crystal, case, theory, remark, NQCC C_Q for ¹⁷O [MHz]
amorphous InGaZnO4, "O atom (bonded to 3 In at 2.09 to 2.18 Å), melt-quench model no. 8, without defects", HSE06 on r2SCAN geometries, such values missed their lab check; a learned potential made the glass, 5.35